Calculated properties

[r2SCAN] Rh3Ni3Ru2Al8 (P4/mmm), P4/mmm order with 67% unlike pairs: density = 7.375 g/cm³, mean distance to the nearest neighbour = 2.540 Å, lattice constant a = 4.152 Å, lattice constant c = 11.79 Å
[r2SCAN] ScV2B6 (P6/mmm), P6/mmm order with 42% unlike pairs: density = 4.643 g/cm³, mean distance to the nearest neighbour = 1.944 Å, lattice constant a = 5.222 Å, lattice constant c = 6.413 Å
[PBEsol] cubic SrCu4Sn (F-43m, cubic): density = 7.864 g/cm³, mean distance to the nearest neighbour = 2.721 Å, lattice constant a = 7.300 Å, mean distance from the Cu site to its 6 nearest neighbours = 2.581 Å
[r2SCAN] rhombohedral NbSi7C3Ge5 (R3m, rhombohedral): density = 4.133 g/cm³, mean distance to the nearest neighbour = 2.128 Å, lattice constant a = 3.620 Å, lattice constant c = 73.17 Å, mean distance from the Nb site to its 3 nearest neighbours = 2.166 Å
[r2SCAN] Pd4Ge (P4/nbm): density = 10.54 g/cm³, mean distance to the nearest neighbour = 2.473 Å, lattice constant a = 5.660 Å, lattice constant c = 4.902 Å, mean distance from the Pd site to its 10 nearest neighbours = 2.810 Å
[r2SCAN] Nb2CoRu3 (Cmmm): density = 10.55 g/cm³, mean distance to the nearest neighbour = 2.636 Å, lattice constant a = 3.854 Å, lattice constant b = 11.99 Å, lattice constant c = 3.734 Å, mean distance from the Ru site to its 12 nearest neighbours = 2.733 Å
[PBEsol] tetragonal Ti3TaCo4 (P4/mmm, tetragonal): density = 9.084 g/cm³, mean distance to the nearest neighbour = 2.509 Å, lattice constant a = 2.897 Å, lattice constant c = 12.20 Å, mean distance from the Ta site to its 8 nearest neighbours = 2.717 Å
[r2SCAN] tetragonal Au3In4Sn (P4mm, tetragonal): density = 10.73 g/cm³, mean distance to the nearest neighbour = 3.016 Å, lattice constant a = 3.559 Å, lattice constant c = 14.28 Å, mean distance from the Au site to its first shell of neighbours = 3.072 Å